First-principles data

C3H9IGe (P2_1/m) was studied in SG4, where its computed E_g equals 3.99 eV.

Within r2SCAN+D3(BJ), TiVPb2S8 (P-3m1) (on the lattice of TiVSn2S8) is found to have an electronic DOS in a window of about ±0.4 eV centered on the Fermi energy of 0.316 states/eV per atom, a spin polarization near the Fermi level of 56.48 % and a largest atomic spin magnetic moment of 1.295 Bohr magnetons.

Within PET-MAD-S 1.6+D3(BJ) (machine-learned potential), In4S2Se3Te (Pm) is found to have an average volume per atom of 26.2 Å3/atom.

Within r2SCAN+D3(BJ), Ti3S4Te2 (P3m1) is found to have a formation energy from the elements of -1.33 eV atom⁻¹.

Within PBEsol, Rb2Sn2SbBi (P3m1) is found to have a bulk modulus of 22 GPa.

Within optPBE-vdW, Mg2Ga2O2Se3 (P-3m1) is found to have a softest optical mode frequency at q = 0 (negative if unstable) of 30.14 1/cm.

C6H9N3Se2 (P2_1) was studied in optB88-vdW, where its electron effective mass equals 1.72 m₀.

Within evGW@r2SCAN, Y3AlTe6 (R-3) (at 2 GPa) is found to have a computed E_g of 1.17 eV.

YCu3P2 (P-3m1) was studied in r2SCAN-L, where its formation energy from the elements equals -0.59 eV atom⁻¹.

magnesium nitride (P-3m1) was studied in r2SCAN+D3(BJ)-ATM, where its formation energy from the elements equals -0.84 eV atom⁻¹. In experiments on Mg3N2 (Ia-3), the formation enthalpy is -461.2 kJ/mol, or -0.956 eV/atom (298 K).

ScRhSn (Pnma) was studied in r2SCAN+SOC, where its electronic DOS in a window of about ±0.4 eV centered on the Fermi energy equals 0.464 states/eV per atom.

Within LDA, TaHf2Se6 (C2/m) (remark: doubtful: it includes the strain energy of another functional's geometry) is found to have a formation energy from the elements of -1.11 eV atom⁻¹.

Within r2SCAN, AgMnTiS4 (Imma) (-1.5% biaxial strain in the (001) plane) is found to have a net magnetic moment μ of 0.00 μB per atom.

Within r2SCAN+D3(BJ)-ATM, Ta2MoWSi2C6 (Cm) (+2.4% biaxial strain in the (001) plane, other dimensions held) is found to have an electronic DOS in a window of about ±0.4 eV centered on the Fermi energy of 0.396 states/eV per atom, an E_strain of 22.70 meV per atom and an average in-plane stress (σ_xx + σ_yy)/2 (tensile > 0) of 11.76 GPa.

Within PBEsol, TlKIn2O2 (Cm) (on the lattice of CsKIn2O2) is found to have an electronic DOS in a window of about ±0.2 eV centered on the Fermi energy of 0.063 states/eV per atom.

cesium tetrachloromanganate(II) (I4/mmm) was studied in PBEsol (remark: not the ground state), where its hole effective mass (harmonic mean over directions) equals 0.601 m₀, its shear modulus (VRH average) equals 8.88 GPa, its Young's modulus (Voigt–Reuss–Hill average) equals 23.34 GPa, its elastic tensor component C11 equals 39.02 GPa, its elastic tensor component C12 equals 11.73 GPa and its elastic tensor component C13 equals 12.32 GPa.

WMoO6 (R3m) was studied in HSE06, where its a equals 5.389 Å, its lattice parameter c equals 13.35 Å, its ρ_calc equals 5.576 g/cm3 and its mean nearest-neighbour (NN) spacing equals 1.763 Å.

zinc telluride (P6_422) (-3% biaxial strain in the (10-10) plane) was studied in TASK, where its hole effective mass (harmonic mean over directions) equals 0.247 m₀. In experiments on unstrained ZnTe (zincblende, F-43m), the hole mass is 0.6 m_e.

Within PBEsol, Ni3AgCuGa3 (Pmm2) (+0.75% biaxial strain in the (100) plane) is found to have an electronic DOS in a window of about ±0.2 eV centered on the Fermi energy of 0.489 states/eV per atom, an E_strain of 0.843 meV per atom and an average in-plane stress (σ_xx + σ_yy)/2 (tensile > 0) of 1.535 GPa.

Within HSE06+D3, CO2 (Pa-3) (at 1.5 GPa) is found to have an a of 5.435 Å, a ρ_calc of 1.821 g/cm3, a mean nearest-neighbour (NN) spacing of 1.162 Å, a shortest C–X distance (X in the first shell) of 1.162 Å, a distance from carbon to the furthest atom in its first coordination sphere of 1.162 Å and a volumetric strain of -12.28 %. In the lab, CO2 (cubic, CO2 type, Pa-3) at ambient pressure shows a = 5.575 Å (83 K). In the lab, CO2 (solid, Pa-3) at ambient pressure shows a density of 1.53 g/cm³ (solid).

HfMo2Si2C5 (P3m1) was studied in PET-OMAD-S (machine-learned potential), where its bulk modulus equals 195 GPa.

Within MACE-MPA-0 (machine-learned potential), CsSrSb (P63/mmc) is found to have a formation energy from the elements of -0.67 eV atom⁻¹.

Within PBEsol, Mn4NiAl5 (P4/mmm) (+1% biaxial strain in the (100) plane) is found to have an average volume per atom of 12.7 Å3/atom.

LiYTi2O6 (R3) (+1% uniaxial strain along [11-20]) was studied in HSE06 (remark: doubtful), where its electron effective mass equals 1.77 m₀.

V7Ru (I4/mmm) (-1.5% uniaxial strain along [001]) was studied in PBEsol+DMFT, where its maximum PM-phase persistent d-shell moment equals 0.321 Bohr magnetons, its max. instantaneous d moment equals 1.908 Bohr magnetons and its QP mass enhancement equals 1.276.

Within GLLB-SC, Mg2CdS2Te (Cmc2_1) is found to have an electron effective mass of 0.26 m₀.

MnPdP (Pmmn) (spins parallel) was studied in PBEsol, where its net magnetic moment μ equals 0.62 μB per atom.

Within HSEsol+SOC, Ti2Au2AlGa (P-4m2) (remark: doubtful) is found to have an electron effective mass of 0.62 m₀.

Ti2Al3Co3 (R-3m) was studied in r2SCAN, where its shear modulus (VRH average) equals 96.82 GPa, its Young's modulus (Voigt–Reuss–Hill average) equals 241.4 GPa, its elastic tensor component C11 equals 301.8 GPa, its elastic tensor component C12 equals 82.65 GPa, its elastic tensor component C13 equals 82.72 GPa and its elastic tensor component C33 equals 329.8 GPa.

Mg4SSe2Te (C2) was studied in r2SCAN, where its median optical transition energy equals 6.576 eV and its energy relative to the I-42m ordering equals 5.580 meV per atom.

Within rev-vdW-DF2, Nb2WMoSe8 (Pmm2) (+1.5% uniaxial strain along [100]) is found to have a computed E_g of 0.00 eV.

lithium barium orthosilicate (I-42m) (-2% biaxial strain in the (100) plane) was studied in rigid-ion Morse (force field), where its E_strain equals 3.985 meV per atom and its average in-plane stress (σ_xx + σ_yy)/2 (tensile > 0) equals -2.711 GPa.